DFT results

Within hybrid DFT (HSE06), a germanium dopant on a silicon site paired with an arsenic dopant on a silicon site in alpha-quartz SiO2 (charge 0, spin 1/2, about C1 symmetry, nucleus: O with 1 Si at 1.62 Å and 1 As at 1.74 Å, 1.74 Å from the atom with the most spin) (remark: this charge is never the stable one) is found to have an integrated p spin density inside the atomic PAW sphere of 0.017 electrons.